DFT results

Compound  Space group  Theory  Bulk modulus [GPa]
In2 La1 N5 Sc2  C2/m, no. 12  PBEsol  162
ordered Ga$_{0.5}$Al$_{0.5}$Sb  Pmm2, no. 25  LDA  57
Na2LaBiTe2S2  P2/m  PET-OMat-S (machine-learned potential)  30
Gd6 O12 Te1  R$\bar{3}$, no. 148  SevenNet-l3i5 (machine-learned potential)  136
H5 In1 K2  P4/mmm, no. 123  PET-MAD-S 1.6+D3(BJ) (machine-learned potential)  16
Al1 Nb1 O4  F$\bar{4}$3m, no. 216  PBEsol  96
C2 Ni1 Sc1  Amm2, no. 38  LDA  201
Ag1 Li1 O6 Ta2  R3, no. 146  MACE-MPA-0 (machine-learned potential)  112
Ag1 Au3 Cu2  P4/mmm, no. 123  MACE-MPA-0 (machine-learned potential)  120
B4 Co6 Fe1 Mn1  Amm2, no. 38  PBEsol  265
Cl1 Cu2 I3 Zn1  Cm, no. 8  PET-OMat-S+D3(BJ) (machine-learned potential)  30
Al1 Cu1 In4 Te8  P$\bar{4}$2m, no. 111  PET-OMat-S (machine-learned potential)  23